[scalar-relativistic Hartree-Fock] two-atom system of uncharged Y and Au in free space, zero of energy at infinitely separated atoms, lowest electronic state obtained (remark: not checked against measurements): interaction potential at an internuclear distance of 0.8 Å = 677.1 eV, interaction potential at an internuclear distance of 0.9 Å = 410.9 eV, interaction potential at an internuclear distance of 1 Å = 253.5 eV, interaction potential at an internuclear distance of 1.1 Å = 159.6 eV, interaction potential at an internuclear distance of 1.2 Å = 102.1 eV, interaction potential at an internuclear distance of 1.3 Å = 66.26 eV
[B2GP-PLYP-D3(BJ)//ωB97X-D3(BJ)] gaseous SiF2Cl, name: chlorodifluorosilyl radical (remark: not checked against measurements): vertical ionization energy = 10.02 eV, vertical electron affinity EA_v = 1.64 eV, first VDE of the corresponding monoanion = 3.43 eV
[r2SCAN] amorphous 3:1:2 indium-gallium-zinc oxide, O atom (bonded to 4 In; 3.11 Å from the defect) at an O vacancy (charge +2; the missing O was bonded to 3 In and 1 Zn; nearest metals In at 2.4 Å, In at 2.5 Å, In at 2.6 Å, Zn at 2.8 Å and In at 3.5 Å) (remark: such values missed their lab check; a learned potential made the glass): ¹⁷O quadrupolar coupling constant C_Q = 2.60 MHz, electric-field-gradient (EFG) asymmetry η = 0.49
[ωB97M-V//r²SCAN+rVV10] methylated amorphous SiO₂ with 2.8 Si-CH₃/nm² and 1.4 OH/nm² (model of SiOCH), reaction O-H* + Ru(dmbd)(CO)3 → O-Ru(CO)3(dmbd·H)* (Ru(dmbd)(CO)3 = tricarbonyl(2,3-dimethylbutadiene)ruthenium) at a full inhibitor layer of (dimethylamino)trimethylsilane (bound by SiMe3(NMe2) + H* → SiC3H9* + C2H7N; 0.7 per nm²), surface cell area 1.45 nm² (remark: not checked against measurements; an unconfirmed saddle; one patch of a glass that a learned potential made; the slab may have a lower form): ETS − E(separated reactants) = 1.32 eV, barrier height measured from the adsorbed state = 1.99 eV, inhibitor-induced shift in transition-state energy (inhibited minus uninhibited surface, each at its best site) = 0.81 eV
[HSE06] dangling bond on an As atom back-bonded to one As, one Ga and one In, near the interface between Al₂O₃ and In₀.₅Ga₀.₅As(001) terminated by As, 0.9 Å inside the In₀.₅Ga₀.₅As from interface 1, where its top As-terminated (001) surface meets Al₂O₃ (remark: one site in one model; the carrier is trapped on other atoms nearby; this method missed its lab check): isotropic part of the 75As hyperfine tensor at the atom with the largest spin, charge state 0 = 186.4 MHz
[r2SCAN] HfO₂ with the monoclinic P21/c structure, Ba acceptors on 9.38% of the cation sublattice, O-site vacancies (4.69%) providing charge compensation, zero external stress, random alloy modelled by one Hf₂₉Ba₃O₆₁ SQS (remark: not checked against measurements): shortest pseudocubic lattice parameter = 5.138 Å, intermediate pseudocubic lattice constant = 5.233 Å, longest edge of the pseudocubic cell = 5.356 Å
[r²SCAN on PBEsol geometries] Ru (space group #194), B interstitial at a basal ⟨a⟩ edge dislocation, b = 1/3⟨11-20⟩, ξ ∥ ⟨1-100⟩, gliding on (0001), periodic images of the defect 9.3 Å apart along the line (remark: this method missed its lab check in other metals): binding energy to the dislocation (positive = attractive) = 2.24 eV
[rev-vdW-DF2//r²SCAN+rVV10] a-Si₃N₄ slab terminated by NH₂ (4.3 nm⁻²) and NH (4.3 nm⁻²), reaction N-H* + Hf(OiPr)4 → N-Hf(OiPr)3* + iPrOH (Hf(OiPr)4 = tetraisopropoxohafnium) at a full inhibitor layer of acetylacetone (enol) (bound by Hacac + NH2* → C5H7O2* + NH3; 3.4 per nm²), less one molecule per cell,, surface cell area 1.16 nm² (remark: not checked against measurements; its edge-sharing tetrahedra may be unusually reactive; one patch of a glass that a learned potential made; the slab has a lower form): reaction energy from the separated reactants to the separated products = 1.33 eV
[PBE0-D3(BJ)/SMD//B3LYP-D4 with 12 explicit outer waters] [Bi(H₂O)₈]³⁺(aq) + SO₄²⁻(aq) ⇌ [Bi(SO₄)(H₂O)₆]⁺(aq) + 2 H₂O, ligand, in any protonation state: sulfate (remark: the same calculation in ωB97M-V/SMD missed its lab check; the method's mean absolute error on like measurements is 2.2 log units): decadic logarithm of the complexation constant at 25 °C = 8.3
[PBE0-D3(BJ)/SMD//B3LYP-D4] reaction between NH₂OH and Al(OH)₂(NHAl(OH)₂(H₂O))(H₂O) in water yielding Al(OH)₂(ONH₂)(H₂O) and Al(OH)₂(NH₂)(H₂O), in pure water, 1 M undissociated molecules, continuum solvation only (remark: checked against only a few measurements): G(products) − G(reactants) at 25 °C = -54.7 kJ/mol
[r²SCAN on r²SCAN+rVV10 geometries] Ta in place of Al at the 180° domain wall on (11-20) in wurtzite AlN, the armchair inversion boundary, charge +2, one defect per 107 Å² of wall (remark: not checked against measurements; uncorrected for its images' field, which can attract the wall): E_bind (defect–wall, positive when attractive) = 0.015 eV, absolute value of the defect energy difference between the two domains = 0.000 eV
[r2SCAN] 3C-SiC (space group #216), indium dopant on a silicon site: shortest In–C separation, defect charge 0 = 2.09 Å, displacement of In from the lattice site in charge state 0 = 0.11 Å, shortest In–C separation, defect charge -1 = 2.11 Å, displacement of In from the lattice site in charge state -1 = 0.00 Å